{"formula": "RaMgCl4", "sg": "I41/a", "xc": "hybrid DFT (HSE06)", "calculated direct band gap [eV]": 6.51}
{"formula": "HfV2S4", "sg": "C2/m", "xc": "DFT (r2SCAN)", "theoretical density [g/cm³]": 5.25, "formation energy with respect to competing phases [meV per atom]": 59, "cohesive energy per atom [eV per atom]": 5.40}